| compound | system | theory | Ga(4p) character of the attached electron's orbital after anion fragmentation [%] | Ga(4s) character of the attached electron's orbital after anion fragmentation [%] | H(1s) character of the attached electron's orbital after anion fragmentation [%] | excess-electron orbital RMS radius, dissociated anion [Å] |
|---|---|---|---|---|---|---|
| gaseous GaH2(NH3) | name: amminedihydridogallium | ωB97M-V//ωB97X-D3(BJ) | 54 | 25 | 18 | 2.0 |